DFT results

Q: What does MS-B86bl give for S substituting for C (site 2 of 2) in TiMoC (space group R3m) (1 in 8)?
A: The substitution energy is 0.92 eV.